ordered Hg0.25Zn0.75S [Cm, no. 8] by WC → formation energy -0.8 eV per atom
AlAgCu4 [F-43m, no. 216] by PBEsol → formation energy 0.0 eV per atom